Calculated properties

* tetragonal CdSe(001) surface (space group P4_2/mnm, no. 136), 10.8-Å-thick slab: N12 computed direct gap E_g,dir 1.253 eV [experiment: bulk CdSe (hexagonal, P63mc): band gap = 1.7 eV]
* hexagonal Cu6MgZn6 (space group P6/mmm, no. 191), neutral V(Zn) center (6-fold site), 39-atom host supercell, chemical potentials taken from the elemental phases: vdW-DF3-opt1 (remark: doubtful: it includes the strain energy of another functional's geometry) E_form 1.14 eV
* La3Sn4Bi (space group I4/mcm): DFT-LDA density of states N(E) averaged over approximately E_F ± 0.4 eV 0.545 states/eV per atom
* monoclinic C2Mo3N2Zr (space group C2/m, no. 12): GGA-PBEsol mean atomic volume 10.6 Å3/atom
* CoIr2, (110) thin film, roughly 9 Å in thickness, corresponding to a {100} face of the cubic parent: r2SCAN meta-GGA density of states N(E) averaged over approximately E_F ± 0.2 eV 1.301 states/eV per atom, spin polarisation in the vicinity of the Fermi level -2.18 %, largest on-site spin moment 2.080 μB
* monoclinic Ba2CaS4Sr (space group P2/m, no. 10): r2SCAN meta-GGA unit-cell edge length a 7.520 angstrom, cell parameter along the b axis 4.343 angstrom, c-axis length 7.557 angstrom
* tetragonal CrMoTa4 (space group P4/mmm, no. 123): PET-OMat-S (machine-learned potential) second-order elastic constant C44 36.15 GPa, Voigt-Reuss-Hill Poisson ratio ν_VRH 0.382, longitudinal sound speed in the polycrystalline material 4.373 km s⁻¹, polycrystalline transverse sound velocity 1.908 km s⁻¹, Debye temperature (elastic) 251.1 K
* Sc2Co3Si (space group P63/mmc), (10-10) surface, 8.6 Å film: MACE-MPA-0 (machine-learned potential) γ_surf 2.03 J/m2